Computed values

We ran DFT (r2SCAN) on Ga₅Ni₂Ti₄ (P2/m) and found that its C44 is 83.3 GPa, its C55 is 75.5 GPa, its C66 is 89.3 GPa, its C15 is -7.6 GPa, its C25 is 5.4 GPa and its C35 is -0.4 GPa. When Cd₂Dy (P6/mmm) is calculated with DFT (r2SCAN), the C11 is 134 GPa, the C12 is 42.1 GPa, the C13 is 40.9 GPa, the C33 is 71.8 GPa and the C44 is 31.5 GPa.